initially bare 4H-SiC(11-20), after adsorbing 7.5 HCl per nm², reaction HCl(g) → HCl(surface, split or whole), 1.07 nm² cell
functional: HSE06//r2SCAN+rVV10
remark: r2SCAN+rVV10 missed its lab check on metals
ΔE_r averaged over coverage from 0 to this value: -3.21 eV
mean reaction energy between 3.7 nm⁻² and this coverage: -3.08 eV

rearranged form of bare C54-TiSi2(001), after adsorbing 7.7 Br per nm², reaction HBr(g) → Br(surface) + 1/2 H2(g), 1.57 nm² cell
functional: rev-vdW-DF2//r2SCAN+rVV10
remark: not checked against measurements; a rebuilt layer, which a real surface needn't reach
ΔE_r averaged over coverage from 0 to this value: -1.55 eV

iridium (100) surface, bare before adsorption, with 0.9 × 10¹⁴ Br atoms/cm² adsorbed, reaction HBr(g) → Br(surface) + 1/2 H2(g), lateral cell area of 1.18 nm²
functional: rev-vdW-DF2//r2SCAN+rVV10
remark: r2SCAN+rVV10 missed its lab check
ΔE_r averaged over coverage from 0 to this value: -1.59 eV

amorphous Al2O3 with 5.4 oxygen atoms per nm² of its clean surface exchanged for bromine at 2 Br per O, reaction O(surface) + 2 HBr(g) → 2 Br(surface) + H2O(g), lateral cell area of 1.11 nm²
functional: RPBE//r2SCAN+rVV10
remark: not checked against measurements; a rebuilt layer, which a real surface needn't reach; one patch of a glass that a learned potential made; the slab may be too thin
ΔE_r averaged over coverage from 0 to this value: -0.42 eV
mean reaction energy between 2.7 nm⁻² and this coverage: 0.02 eV

Ge(111)-Cl surface with 4.8 nm⁻² of additional adsorbed Cl on top of one Cl per top Ge atom, reaction Cl(g) → Cl(surface), lateral cell area of 1.25 nm²
functional: r2SCAN+rVV10
remark: this method missed its lab check on metals; a rebuilt layer, which a real surface needn't reach
ΔE_r averaged over coverage from 0 to this value: -2.33 eV

initially bare HfN(100), after adsorbing 19.6 F per nm², reaction 1/2 F2(g) → F(surface), 0.81 nm² cell
functional: rev-vdW-DF2//r2SCAN+rVV10
remark: not checked against measurements; a rebuilt layer, which a real surface needn't reach; the slab may be too thin
ΔE_r averaged over coverage from 0 to this value: -4.49 eV
mean reaction energy between 14.7 nm⁻² and this coverage: -4.03 eV